According to r2SCAN, the Hf_La defect (site 2 of 2) in La6RuIr2Rh (R3) (sublattice concentration 1/18) has a cell length a of 7.184 Å, a c-axis length of 19.45 Å, a mean distance between the dopant and its 4 nearest neighbours of 2.662 Å and a per-atom volume change ΔV/V_0 of -1.776 %.